With optB86b-vdW, we obtain for L12 HfPt3 (space group Pm-3m, #221) a density of states within about 0.4 eV of the Fermi level of 0.142 states/eV per atom. With vdW-DF2, we obtain for intermetallic LuPd2Ag (space group C2/m, #12) a density of states within about 0.4 eV of the Fermi level of 0.440 states/eV per atom. Calculations on BaSrCaRuO6 (space group I-4, #82) with DFT-PBEsol yield a density of states within about 0.4 eV of the Fermi level of 0.399 states/eV per atom, a spin polarisation near the Fermi level of 62.59 %, a highest zone-centre vibration of the computed cell of 741.8 cm⁻¹ and a largest spin moment on one atom of 1.040 μB. Calculations on intermetallic HfV2AlIn3 (space group Fmm2, #42) with LAK yield a density of states within about 0.4 eV of the Fermi level of 0.536 states/eV per atom.